## vacuum-separated ZrO₂ (001) slab containing 6 cation planes and constructed from the non-centrosymmetric orthorhombic structure (space group Pca2_1), polar axis c, 1×2 cell, with 2 × (OH⁻ added on the positive face and H⁺ added on the negative face), doped with 1 Hf for Zr per 53 Å² cell, dopants in the middle layers
LDA on r²SCAN+rVV10 geometries results
remark: not checked against measurements
solution energy (taking up monoclinic HfO2 and giving off monoclinic ZrO2): 0.027 eV per Hf

## amorphous Ga-Zn oxide (Ga:Zn = 1:1), O atom (bonded to 2 Ga and 2 Zn; 3.55 Å from the defect) at interstitial H (charge -1; as a hydroxyl; nearest metals Zn at 2.6 Å, Ga at 2.6 Å, Zn at 2.7 Å, Zn at 2.8 Å and Ga at 2.9 Å)
r2SCAN results
remark: such values missed their lab check; a learned potential made the glass; metals trap two of the electrons; the sign means little, as η is near 1
quadrupole coupling C_Q of ¹⁷O: -2.56 MHz
field-gradient asymmetry η: 0.90

## Al₃Ru₂ (No. 139), sodium-on-ruthenium substitution, rich limits set by the pure elements or spontaneous vacancies, ignoring other compounds
PBEsol on r²SCAN geometries results
remark: not checked against measurements
solution energy (Ru-rich, Na from bulk Na): 3.39 eV
solution energy (Al-rich, Na from bulk Na): 1.71 eV

## rutile TiO₂, magnesium-on-titanium substitution adjacent to a fluorine-on-oxygen substitution, charge 0, spin 1/2, about C1 symmetry, nucleus: F with 1 Mg at 2.01 Å and 2 Ti at 2.09 to 2.11 Å, part of the defect, 2.6 Å from the atom with the most spin
r²SCAN on HSE06 geometries results
remark: this charge is never the stable one
net spin on the atom (in its Voronoi cell): -0.001 electrons

## zircon-type HfSiO₄, antimony-on-hafnium substitution, net spin 1 μB at charge 0 and 0 μB at charge -1
DD-r²SCAN results
remark: one charge is never the lowest (negative U); such values missed their lab check
emission width at 0 K (electron capture at charge 0): 0.68 eV
emission width at 0 K (hole capture at charge -1): 0.61 eV

## amorphous multicomponent oxide with In, Ga and Zn cations in a mole ratio of 3:2:1, O atom (bonded to 1 In and 2 Ga; 3.16 Å from the defect) at an O vacancy holding one H (charge +1; as H on metal; the missing O was bonded to 1 In, 1 Ga and 1 Zn; nearest metals Ga at 1.8 Å, Zn at 1.9 Å, In at 2.3 Å, Ga at 3.2 Å and Ga at 3.5 Å)
r2SCAN results
remark: not checked against measurements; a learned potential made the glass; without the cell's charged background, about 0.2 eV higher per unit of positive charge; with the core hole its sign may differ
initial-state O 1s binding-energy shift (relative to its element's mean in the defect-free film): 0.51 eV
initial-state O 1s binding-energy shift (relative to the same atom without the defect): 0.00 eV

## (101) surface of α-cristobalite SiO₂ with a single-silanol density of 4.9 nm⁻², etch step (*O)HfF3 + H2O(g) → *OH + HfF3(OH)(g) (H2O breaking the last Hf-O back bond; once the site has reacted with 2 HF; Hf in place of the reacting Si atom; the site also has a dative bond to *OH), 1.63 nm² cell
r²SCAN+rVV10 results
remark: the reference surface relaxed to a lower form; the saddle covers only part of the step
zero-point correction to the activation barrier (from the adsorbed state): -0.02 eV
zero-point correction to the transition-state energy (relative to the separated reactants): 0.10 eV

## zinc-blende GaAs (F-43m), Na on Ga's site, in its lowest form at each charge
DD-r²SCAN results
isotropic principal value of the elastic dipole (positive if it expands the crystal) (charge -2, Fermi level at the valence band top): 6.7 eV

## the reaction CH3CH2I* → CH3CHI* + H* on Rh(111) precovered with 3.0 CH2CHCH2 per nm², 1.01 nm² cell
optB88-vdW//rev-vdW-DF2 results
remark: the same calculation in rev-vdW-DF2 missed its lab check on clean surfaces' barriers; the layer rearranges into a higher form than its reference, and a lower one may exist; an adsorbed state may be short-lived; the barrier may be too high, as the path starts above the reactants' lowest state
reverse activation barrier from the separately adsorbed products: 0.58 eV

## NbP (No. 109), unsupported 0.67-nm-thick nanosheet with (100) faces, made, 4 atomic layers, with 2.6 O atoms/nm² adsorbed in an ordered layer on the top face, 300 K, current along [010]
PBEsol on rescaled r²SCAN geometries results
remark: not checked against measurements; functionals differ widely on its moments
ballistic conductance per width: 2.49 G₀/nm
ballistic conductance per cross-sectional area: 0.290 ×10¹⁵ S/m²
ratio to the bulk's ballistic conductance per area: 4.50
ratio to the bulk's conductivity (at the same constant relaxation time): 2.30
ratio to the clean film's ballistic conductance (along the same crystal direction): 0.598

## indium gallium oxide (amorphous, 2 In per 1 Ga), O atom (bonded to 2 In and 1 Ga; to 3 In and 1 Ga without the defect; 2.47 Å from the defect) at an O vacancy with one H 4.1 Å away (charge -1; as H on metal; the missing O was bonded to 1 In and 2 Ga; the metals nearest to the vacant site are In at 1.6 Å, In at 1.6 Å, In at 2.9 Å, In at 3.2 Å and Ga at 3.5 Å)
HSE06 on r²SCAN geometries results
remark: such values missed their lab check; a learned potential made the glass; metals trap two of the electrons, and in HSE06 such forms are almost never as stable as charge +1
quadrupole coupling C_Q of ¹⁷O: 5.12 MHz

## amorphous multicomponent oxide with In, Ga and Zn cations in a mole ratio of 5:1:6, Zn atom (bonded to 4 O; 3.09 Å from the defect) at an O vacancy holding two H (charge +2; as one H on metal and a hydroxyl; the missing O was bonded to 2 In and 1 Ga; nearest metals Ga at 1.8 Å, In at 2.3 Å, In at 2.4 Å, Zn at 3.4 Å and Zn at 3.7 Å)
LAK on r²SCAN geometries results
remark: such values missed their lab check; a learned potential made the glass
quadrupole coupling C_Q of ⁶⁷Zn: 27.5 MHz

## clean m-HfO₂(-111), surface Hf atom (bonded to 6 O and H; 1.4 Å below the adsorbate-free surface's top heavy atom; one of 3 alike) beside intact adsorbed Si2H6, coverage 0.76 per nm²
r²SCAN ΔSCF on r²SCAN+rVV10 geometries results
remark: its lab check passed, but had no case like this; its calibration, in a metal, may not carry over; at best metastable, as a reacted form is lower; less sure for a transition metal in a compound
core-level Hf 4f7/2 binding energy (from the vacuum level of the adsorbate-free surface, calibrated to one measured line): 21.57 eV

## thermal ALD MoSi₂ from Mo(CO)₆ + SiH₂I₂ (in that order) on Mo/Si-terminated tetragonal MoSi₂(110), doses: 10 Pa for 2 s then 100 Pa for 10 s, with 5 s purges
a mean-field microkinetic model on r²SCAN+rVV10//rev-vdW-DF2 (worse than guessing on published processes) results
remark: this model missed its lab check; growth from the precursor alone may be false; the model has no sink for the precursor's carbon, so any that stays limits growth; some by-products' volatility is assumed; self-limited growth, with solid SiC favoured; the precursor alone deposits more if its residues can form a compound; not yet steady; growth that counts as self-limited may still rise with the dose
net Mo growth per cycle (400 °C): 28 atoms/nm²
net Si growth per cycle (400 °C): 56 atoms/nm²

## bare β-Si3N4(0001), Si atom (bonded to 3 H and Si; 2.5 Å above the adsorbate-free surface's top heavy atom) of intact adsorbed Si2H6, coverage 0.67 per nm²
HSE06 ΔSCF on r²SCAN+rVV10 geometries results
remark: its lab check passed, but had no case like this; the surface is metastable, as it has a lower form; at best metastable, as a reacted form is lower
core-level Si 2p3/2 binding energy (from the vacuum level of the adsorbate-free surface, calibrated to one measured line): 106.10 eV
core-level Si 2p3/2 binding-energy shift (relative to the substrate's own line): -0.71 eV

## 3C-SiC(001) (2×1), H-covered apart from the site, reaction H(g) + CH3* → CH2* + H2(g) (abstraction by a radical) at a surface Si atom, a neighbouring Si bears H, 1.52 nm² cell
transition-state theory on HSE06-D3(BJ)//r²SCAN+rVV10 results
remark: r2SCAN+rVV10 missed its lab check on barriers; a lower path may exist
log10 of the rate of crossing the barrier in s⁻¹ (from the gas at 1 Torr, per free site, 1100 °C): 4.6
log10 of the rate of crossing the barrier in s⁻¹ (from the gas at 1 Torr, per free site, 1350 °C): 4.8
log10 of the rate of crossing the barrier in s⁻¹ (from the gas at 1 Torr, per free site, 1600 °C): 4.9